Calculated properties

crystal & space group & theory & volume [Å³ per atom] \\
\hline
Y-Pd-Au compound YPd$_2$Au$_8$ & No. 12 & r2SCAN & 18 \\
TlMnSbSe$_3$ & No. 11 & r2SCAN+rVV10 & 29 \\
RbTlSb (rubidium thallium antimonide) & No. 12 & r2SCAN+rVV10 & 36 \\
MgSnSb (magnesium tin antimonide) & No. 8 & r2SCAN+rVV10 & 32 \\